[GGA-PBEsol] t-phase Hf0.5Zr0.5O2 (P42/nmc) with 3.12% Sr (cation-site basis) and 1.56% compensating O vacancies (O-site basis), clamped to the polar phase's (001) plane at -1% biaxial strain, in its own lowest orientation, one quasi-random Zr16Hf15SrO63 cell (remark: the same calculation in r2SCAN+rVV10 missed its lab check): energy relative to the polar Pca21 film = 38.8 meV per formula unit
[GGA-PBEsol] antipolar o-HfO2 (Pbca) with 6.25% Gd cation substitution compensated by 1.56% vacancies on the O sublattice, clamped to the polar phase's (001) plane at -3% biaxial strain, in its own lowest orientation, one quasi-random Hf30Gd2O63 cell (remark: not checked against measurements): energy relative to the polar Pca21 film = -77.7 meV per formula unit
[r2SCAN+rVV10] polar orthorhombic (Pca21) Hf0.5Zr0.5O2 with Lu on 6.25% of the cation sites and compensating vacancies on 1.56% of the O sites, clamped to the polar phase's (111) plane at 0% biaxial strain, in its own lowest orientation, one quasi-random Hf15Zr15Lu2O63 cell (remark: not checked against measurements): energy relative to the polar Pca21 film = 0.0 meV per formula unit
[r2SCAN+rVV10] HfO2:Ca (6.25 cat%) in the monoclinic P21/c phase with compensating V_O on 3.12% of sites, clamped to the polar phase's (001) plane at +2% biaxial strain, in its own lowest orientation, one quasi-random Hf30Ca2O62 cell (remark: not checked against measurements): energy relative to the polar Pca21 film = -58.1 meV per formula unit
[r2SCAN+rVV10] antipolar o-ZrO2 (Pbca) with 12.5% Y cation substitution compensated by 3.12% vacancies on the O sublattice, clamped to the polar phase's (001) plane at -2% biaxial strain, in its own lowest orientation, one quasi-random Zr28Y4O62 cell (remark: not checked against measurements; a more distorted form of the stress-free polar phase is lower): energy relative to the polar Pca21 film = -49.8 meV per formula unit
[r²SCAN] tetragonal (P42/nmc) ZrO2 with La on 6.25% of the cation sites and compensating vacancies on 1.56% of the O sites, clamped to the polar phase's (111) plane at +2% biaxial strain, in its own lowest orientation, one quasi-random Zr30La2O63 cell (remark: the same calculation in r2SCAN+rVV10 missed its lab check; the tetragonal cell is distorted, and is tetragonal only on average): energy relative to the polar Pca21 film = -4.2 meV per formula unit
[GGA-PBEsol] polar orthorhombic (Pca21) HfO2 with Mg on 6.25% of the cation sites and compensating vacancies on 3.12% of the O sites, clamped to the polar phase's (111) plane at 0% biaxial strain, in its own lowest orientation, one quasi-random Hf30Mg2O62 cell (remark: not checked against measurements): energy relative to the polar Pca21 film = 0.0 meV per formula unit
[r²SCAN] polar orthorhombic (Pca21) HfO2 with Y on 6.25% of the cation sites and compensating vacancies on 1.56% of the O sites, clamped to the polar phase's (111) plane at -2% biaxial strain, in its own lowest orientation, one quasi-random Hf30Y2O63 cell (remark: not checked against measurements): energy relative to the polar Pca21 film = -0.7 meV per formula unit
[GGA-PBEsol] tetragonal (P42/nmc) HfO2 with Y on 6.25% of the cation sites and Ta on 6.25% of the cation sites, clamped to the polar phase's (001) plane at 0% biaxial strain, in its own lowest orientation, one quasi-random Hf28Y2Ta2O64 cell (remark: the same calculation in r2SCAN+rVV10 missed its lab check; the tetragonal cell is distorted, and is tetragonal only on average): energy relative to the polar Pca21 film = 56.8 meV per formula unit
[r2SCAN+rVV10] ZrO2:Al (12.5 cat%) in the monoclinic P21/c phase with compensating V_O on 3.12% of sites, clamped to the polar phase's (001) plane at -2% biaxial strain, in its own lowest orientation, one quasi-random Zr28Al4O62 cell (remark: not checked against measurements; the polar phase is strongly distorted): energy relative to the polar Pca21 film = -27.6 meV per formula unit
[r²SCAN] polar orthorhombic (Pca21) Hf0.5Zr0.5O2 with Gd on 12.5% of the cation sites and compensating vacancies on 3.12% of the O sites, clamped to the polar phase's (001) plane at -2% biaxial strain, in its own lowest orientation, one quasi-random Hf14Zr14Gd4O62 cell (remark: not checked against measurements): energy relative to the polar Pca21 film = -23.5 meV per formula unit
[GGA-PBEsol] polar orthorhombic (Pca21) Hf0.5Zr0.5O2 with Al on 12.5% of the cation sites and compensating vacancies on 3.12% of the O sites, clamped to the polar phase's (001) plane at 0% biaxial strain, in its own lowest orientation, one quasi-random Hf14Zr14Al4O62 cell (remark: not checked against measurements; a more distorted form of the stress-free polar phase is lower; the best-oriented polar phase is strongly distorted): energy relative to the polar Pca21 film = 0.0 meV per formula unit